Computed values

With HSE06, we obtain for an O vacancy with 2 Al in place of 2 Hf beside it near the interface of monoclinic HfO2(001) on amorphous SiO2 (0.2 Å into the monoclinic HfO2 from interface 1) (remark: one site in one model; involves a charge at which the stack's own anions bond to each other; its depth differs with its charge; this method missed its lab check) a (+2/+1) charge transition level above the VBM of monoclinic HfO2 of 0.80 eV.